rubidium aluminate (#227) / an optimally tuned hybrid (PBE-based) / tuned SR EXX fraction 34.0 % / spread Ω of the Wannier function used in the optimal tuning 1.88 Å²
SrTiN2 (#129) / r2SCAN+rVV10 / ΔEf -1.67 eV atom⁻¹
Hf4CN(01-12) (#164) / DFT (r2SCAN) / work function Φ 3.71 eV
tetradymite-type Sb2Te2Se (#166) / Boltzmann equation in r2SCAN+rVV10 / coherence fraction κC/(κP + κC) at 300 K from r2SCAN BTE calculations 8.00 % / κL,max/κL,min at 300 K (r2SCAN, BTE) 3.73 / lattice thermal conductivity along the least conductive direction at 300 K (dispersion-corrected r2SCAN) 0.68 W/(m·K) / average frequency-normalised phonon broadening at 300 K from r2SCAN including dispersion interactions 3.4 % / average κL at 300 K (BTE, r2SCAN) 1.92 W/(m·K)
In4PbBi3(1 0 0) (#140) / r2SCAN+rVV10 / work function Φ 4.01 eV
TbZnPO (P4/nmm) / PBEsol, with HSE06's band energies / acoustic-mode share of the resistance to electron transport, to the nearest 5 percent 10 % / electron transport lifetime τtr 18 fs / μe (best axis, full e–ph matrix elements) 95 cm²/Vs / abs(S) at ne = 10¹⁸ cm⁻³ (same model) 390 μV K⁻¹ / electron density-of-states effective mass (HSE06) 0.52 m_e / basal-plane electron mobility (tetragonal, trigonal or hexagonal crystal) 95 cm²/Vs
DyIr2Si2 (#129), wavelength: 633, thickness: 10 / DFT (r2SCAN) / minimum plasma frequency over polarization directions 2.36 eV / plasma frequency anisotropy ωp,mid/ωp,max along the principal axes 1 / 633 nm reflectivity 53 % / localized surface plasmon resonance quality factor −ε1/ε2 at 633 nm 0.06 / CIELAB lightness 76 / a* (+ red, − green) 1
CsPN2 (C2/c) / rev-vdW-DF2 / density 4.08 g/cc / energy relative to the most stable decomposition products -20 meV atom⁻¹